Crystal & Symmetry & System & Functional & Result & measured \\
\hline
Au₆AsPO₈ & P23 & - & SevenNet-l3i5 (machine-learned potential) & ΔE_f -0.40 eV per atom & - \\
SiC & P3m1 & +1.2% biaxial strain in the (10-10) plane & GFN1-xTB (tight binding) & calculated energy gap 2.13 eV & unstrained SiC (4H, P63mc): band gap 3.2 eV (298 K) \\
BAs & F-43m & with the lattice vectors of BP & PBEsol & ε(0) 9.7 & - \\
cubic VFeSb & - & with the lattice vectors of NbFeSb & LDA & largest atomic spin magnetic moment 0.000 μ_B; shear modulus (VRH average) 47.81 GPa; E_Hill 127.9 GPa; C11 241.6 GPa; C12 76.79 GPa & - \\